{"formula": "tetragonal intermetallic RuNi₂Cu", "sg": "No. 123", "case": "(110) face, 7.3 Å slab", "xc": "PBEsol", "remark": "doubtful", "density of states within about 0.2 eV of the Fermi level [states/eV per atom]": 1.368}
{"formula": "orthorhombic lanthanum yttrium aluminum oxide (LaY₂AlO₆)", "sg": "No. 31", "case": "Lu_{La} defect, site fraction 1/4", "xc": "AM05", "computed widest gap near the Fermi level [eV]": 3.483, "computed gap between filled and empty levels [eV]": 3.483}
{"formula": "orthorhombic magnesium zinc oxide (MgZn₄O₅)", "sg": "No. 71", "xc": "r2SCAN", "remark": "doubtful", "hole mass (harmonic mean over directions) [m_e]": 1.040}
{"formula": "tetragonal intermetallic CaScAu₄", "sg": "No. 123", "xc": "r2SCAN", "density of states within about 0.4 eV of the Fermi level [states/eV per atom]": 0.426}
{"formula": "monoclinic Al₁₄GeP₁₀Sb₅", "sg": "No. 5", "xc": "r2SCAN", "largest spin moment on one atom [μB]": 0.135}
{"formula": "tetragonal titanium tantalum silicide (TiTa₂Si₂)", "sg": "No. 127", "case": "Al_{Si} defect, site fraction 1/12", "xc": "r2SCAN", "density of states within about 0.4 eV of the Fermi level [states/eV per atom]": 0.287}
{"formula": "Mn2Co2SiGe", "sg": "P-6m2", "case": "(11-20) surface, 7.9 Å film", "xc": "MACE-MPA-0 (machine-learned potential)", "surface energy [J/m2]": 1.78}
{"formula": "MgGeO₃ ilmenite", "case": "Sn_{Mg} defect, site fraction 1/8", "xc": "vdW-DF3-opt1", "substitution energy [eV]": 5.70}